DFT results

| Formula | Symmetry | System | Method | Result |
|---|---|---|---|---|
| stannite-type Cu2ZnGeS4 | - | scandium substitutional on copper, 1-in-8 replacement | r2SCAN | lattice parameter a 5.347 Å; lattice parameter c 10.81 Å; average distance from the dopant site to its 4 nearest neighbors 2.454 Å; relative change in mean atomic volume 4.367 % |
| Sc2Cu2In(100) | P4/mbm, tetragonal | t_film = 10.7 Å | r2SCAN+D3(BJ)+SOC | density of states within about 0.2 eV of the Fermi energy 0.864 states/eV per atom |